Task: estimate the DFT-r2SCAN result for intermetallic Pd$_3$Pt$_4$Sn (space group Pmma).
Answer: nearest neighbours (Pt–Pt) 2.71 Å, nearest neighbours (Pd–Pt) 2.77 Å, nearest neighbours (Pd–Pd) 2.78 Å and nearest neighbours (Pd–Sn) 2.79 Å

Task: estimate the DFT-r2SCAN result for TiTaMoGa (space group P4mm).
Answer: bulk modulus 178 GPa